HSE06 run on Ca2ScOsO6 (P21/c) finished: calculated minimum direct band gap = 2.39 eV
r²SCAN run on Ag31Cu15Hg2(PO4)16 (P1) finished: crystal density = 6.26 g/cm³, decomposition energy (negative if stable) = 77 meV atom⁻¹, cohesive energy per atom = 4.24 eV/atom, DOS(E_F) = 0.00 per eV per atom
r²SCAN run on KCr3Ir2S8 (C2/m) finished: atomic volume = 18.6 Å3/atom
r²SCAN run on Mn6Sn2C (Fm-3m) finished: max. atomic moment = 3.24 μB, magnetisation μ_0M = 0.00 T, magnitude of the spin polarization at the Fermi level = 0.00 %, ferromagnetic stabilization energy relative to the lowest competing magnetic order = -95 meV per magnetic atom
r2SCAN+rVV10 run on Pd3CuAs8 (R-3) finished: compression modulus = 119 GPa
HSE06 run on NaCl-type PmN (remark: 4f levels left out) finished: calculated minimum direct band gap = 0.79 eV
r²SCAN run on Gd4Cu2O (I4/mmm) finished: E_form = -0.91 eV/atom
r2SCAN+rVV10 run on K2Ca5S2 (P-3m1) finished: max. atomic moment = 0.11 μB, magnetisation μ_0M = 0.02 T, magnitude of the spin polarization at the Fermi level = 11 %, ferromagnetic stabilization energy relative to the lowest competing magnetic order = 11 meV per magnetic atom
r²SCAN run on Hf9W4Se (P63/mmc) finished: net magnetization = 0.00 μB/atom
r²SCAN run on VCu (P4/nmm) finished: crystal density = 7.53 g/cm³, decomposition energy (negative if stable) = 73 meV atom⁻¹, cohesive energy per atom = 4.21 eV/atom, DOS(E_F) = 0.62 per eV per atom
r²SCAN run on KSc17Se25 (Cm) finished: crystal density = 4.07 g/cm³, decomposition energy (negative if stable) = 39 meV atom⁻¹, cohesive energy per atom = 5.00 eV/atom, DOS(E_F) = 0.21 per eV per atom
r2SCAN+rVV10 run on Sc4ZrN5 (Immm), (105) slab finished: surface energy γ = 1.67 J/m2
HSE06 run on Ca3Al2Ge3O12 garnet finished: net magnetization = 0.00 μB/atom
HSE06 run on Bi2W2O9 (Pbcn) finished: E_form = -1.79 eV/atom
r²SCAN run on Ti3O (Pmma), (001) surface finished: work function φ = 4.17 eV
r²SCAN run on MgCoGaO4 (Imma) finished: rigidity modulus = 86 GPa, Young modulus = 225 GPa
r2SCAN+rVV10, against HSE06's band edges run on BaAg2SiSe4 (P3121), interstitial H finished: formation energy of interstitial H⁺ with the Fermi level at the valence band maximum = 0.85 eV
HSE06 run on PbSnTe2 (R-3m) finished: calculated minimum direct band gap = 0.66 eV, calculated band gap with SOC = 0.06 eV
r²SCAN run on BiAsO3 (P2_1/c) finished: E_form = -1.34 eV/atom
G₀W₀@r2SCAN run on LiHf3NiPd2AlSn2 (Imm2), start: r²SCAN finished: minimum direct band gap E_g (G0W0 on r2SCAN) = 0.86 eV, difference between the direct and fundamental band gaps (G0W0 from r2SCAN) = 0.06 eV
r²SCAN run on Ag3SiO4 (C2/c), neutral Vac_O, O-rich finished: ΔE_f = 2.52 eV
r²SCAN run on Ti2Se3S (R-3m) finished: compression modulus = 49 GPa
r²SCAN run on Hf2Zr4Pb3C4 (P-6m2) finished: E_form = -0.80 eV/atom
r2SCAN+U run on Li2NiO3 (C2/c) finished: compression modulus = 133 GPa